First-principles data

Formula  Space group  Case  Method  Remark  Result
HfSiO$_{4}$  I4$_{1}$/amd  Si$_{\mathrm{Hf}}$-N$_{\mathrm{O}}$, charge +1, atom: Si with 5 O at 1.82 to 1.93 Å, 1 N at 1.86 Å and 1 Si at 2.63 Å, part of the defect  r2SCAN ΔSCF  such values missed their lab check; the frozen core may make Si's shifts 10 to 20% too large  Si 2p binding energy shift with respect to the pristine bulk 2.06 eV; initial-state term of ΔE$_{B}$(Si 2p) (defective minus perfect crystal) 2.44 eV; final-state contribution to the Si 2p core-level shift relative to the perfect crystal -0.38 eV
Si  -  Ni$_{\mathrm{i}}$-S$_{\mathrm{Si}}$, charge +2, atom: Si with 3 Si at 2.35 to 2.36 Å and 1 S at 2.36 Å, 2.4 Å from the defect  PBEsol ΔSCF on r2SCAN geometries  such values missed their lab check; one k-point can split like atoms by about 0.3 eV; the frozen core may make Si's shifts 10 to 20% too large; less sure, as charge may have moved towards the hole  Si 2p binding energy shift with respect to the pristine bulk 1.30 eV
SiO$_{2}$/GaN (polar faces)  -  added Si atom (bonded to 3 N at 1.88 to 1.93 Å; 0.6 Å into the GaN from the interface at the Ga face (0001) of GaN) at a Ga dangling bond (backed by three N) with Si in place of the Ga (charge 0; 0.6 Å into the GaN from the interface at the Ga face (0001) of GaN) in a stack  HSE06 ΔSCF  atoms' shifts narrowly missed their lab check; one small model of the interface; the frozen core made Si's shifts 12% too large in test molecules; includes this model's interface dipole  Si 2p chemical shift from the average binding energy in the bulk-like region of the amorphous SiO$_{2}$ in the absence of the defect -2.50 eV
monoclinic ZrO$_{2}$  P2$_{1}$/c  Si$_{\mathrm{Zr}}$-La$_{\mathrm{Zr}}$, charge -1, atom: Si with 4 O at 1.63 to 1.69 Å, part of the defect  r2SCAN ΔSCF  such values missed their lab check; the frozen core may make Si's shifts 10 to 20% too large  Si 2p binding energy minus that of silicon substituting for zirconium in charge state 0 -0.37 eV; initial-state component of the Si 2p XPS chemical shift, referenced to silicon substituting for zirconium in the 0 charge state -0.41 eV; final-state component of the Si 2p CLS (vs. Si_Zr with q = 0) 0.04 eV
HfO$_{2}$/SiO$_{2}$/strained-Si$_{0.75}$Ge$_{0.25}$(001) stack (Si in-plane lattice parameter)  -  Si atom (bonded to 1 H at 1.48 Å, 2 Si at 2.35 Å and 1 Ge at 2.39 Å; bonded to the added H; 1.5 Å into the Si0.75Ge0.25 from the Si0.75Ge0.25/SiO2 interface at the channel's upper face) at a Si vacancy with added 2 H (charge 0; 2.5 Å into the Si0.75Ge0.25 from the Si0.75Ge0.25/SiO2 interface at the channel's upper face) in a stack  r2SCAN ΔSCF on HSE06 geometries  atoms' shifts narrowly missed their lab check; one small model of the interface; the alloy is an ordered stand-in; the frozen core made Si's shifts 12% too large in test molecules  Si 2p binding energy shift referenced to the average in the interior of defect-free Si$_{0.75}$Ge$_{0.25}$ -0.20 eV
Si$_{4}$O$_{5}$N$_{2}$/Si(001) stack  -  Si atom (bonded to 1 H at 1.53 Å, 1 O at 1.64 Å and 2 Si at 2.35 to 2.38 Å; 2.2 Å from the defect's centre; 1.0 Å into the Si from the interface) at a regular Si-Si bond with added F (charge 0; spin moment 1 μB; 0.9 Å into the Si from the interface) in a stack  PBEsol ΔSCF on HSE06 geometries  atoms' shifts narrowly missed their lab check; one small model of the interface; the mean of any spin-split line; a bond of the stack has broken; the frozen core made Si's shifts 12% too large in test molecules  ΔBE(Si 2p) vs. the interior mean of defect-free Si 0.92 eV
SiO$_{2}$/Si(001) stack  -  Si atom (bonded to 3 Si at 2.34 to 2.39 Å; 0.0 Å from the defect's centre; 0.8 Å into the Si from the interface) at a Si dangling bond (backed by three Si, a centre of the Pb family) (charge -1; 0.8 Å into the Si from the interface) in a stack  r2SCAN ΔSCF on HSE06 geometries  atoms' shifts narrowly missed their lab check; one small model of the interface; the frozen core made Si's shifts 12% too large in test molecules  Si 2p core-level shift relative to the same atom in the defect-free structure -1.62 eV
SiO2 on the polar faces of 4H-SiC  -  Si atom (bonded to 2 O at 1.59 to 1.92 Å and 2 C at 1.86 to 1.87 Å; 1.9 Å from the defect's centre; 0.6 Å into the 4H-SiC from the interface at the Si face (0001) of 4H-SiC) at a C vacancy (charge +2; 1.3 Å into the 4H-SiC from the interface at the Si face (0001) of 4H-SiC) in a stack  HSE06 ΔSCF  atoms' shifts narrowly missed their lab check; one small model of the interface; atoms move off their sites; the frozen core made Si's shifts 12% too large in test molecules  Si 2p core-level shift relative to the same atom in the defect-free structure 2.08 eV
bilayer of a-SiO$_{2}$ on top of a-InGaZnO$_{4}$  -  Si atom (bonded to 3 O at 1.61 to 1.65 Å and 1 S at 2.13 Å; bonded to the added S; 0.2 Å into the amorphous SiO2 from the interface) at an O vacancy with added S (charge 0; 0.7 Å into the amorphous InGaZnO4 from the interface) in a stack  HSE06 ΔSCF  atoms' shifts narrowly missed their lab check; one small model of the interface; the frozen core made Si's shifts 12% too large in test molecules  Si 2p core-level shift relative to the same atom in the defect-free structure -0.14 eV
Si$_{3}$N$_{4}$/Al$_{0.25}$Ga$_{0.75}$N (polar faces)  -  Si atom (bonded to 3 N at 1.74 to 1.82 Å and 1 Si at 2.44 Å; 1.8 Å from the defect's centre; 4.6 Å into the amorphous Si3N4 from the interface at the metal face (0001) of Al0.25Ga0.75N) at an N vacancy (charge +1; 5.3 Å into the amorphous Si3N4 from the interface at the N face (000-1) of Al0.25Ga0.75N) in a stack  HSE06 ΔSCF  atoms' shifts narrowly missed their lab check; one small model of the interface; includes a wider rearrangement of the stack; the frozen core made Si's shifts 12% too large in test molecules  Si 2p chemical shift from the average binding energy in the bulk-like region of the amorphous Si$_{3}$N$_{4}$ in the absence of the defect -0.72 eV
SiO2 on Si3N4  -  Si atom (bonded to 3 N at 1.76 to 1.78 Å; 1.8 Å from the defect's centre; 6.5 Å into the amorphous Si3N4 from the interface) at an N vacancy (charge -3; 6.2 Å into the amorphous Si3N4 from the interface) in a stack  HSE06 ΔSCF  atoms' shifts narrowly missed their lab check; one small model of the interface; not converged with the cell's size; the frozen core made Si's shifts 12% too large in test molecules  Si 2p chemical shift from the average binding energy in the bulk-like region of the amorphous Si$_{3}$N$_{4}$ in the absence of the defect -2.81 eV
HfO2/SiO2 on Si(001)  -  Si atom (bonded to 1 O at 1.62 Å and 3 Si at 2.32 to 2.35 Å; bonded to the added O; 4.7 Å into the Si from the Si/SiO2 interface at the channel's upper face) at interstitial O (charge 0; 3.5 Å into the Si from the Si/SiO2 interface at the channel's upper face) in a stack  PBEsol ΔSCF on HSE06 geometries  atoms' shifts narrowly missed their lab check; one small model of the interface; the frozen core made Si's shifts 12% too large in test molecules  Si 2p core-level shift relative to the same atom in the defect-free structure 0.47 eV; Si 2p chemical shift due to initial-state effects, relative to the same atom in the defect-free system 0.18 eV; contribution of final-state screening to the silicon 2p XPS shift compared with the same atom without the defect 0.29 eV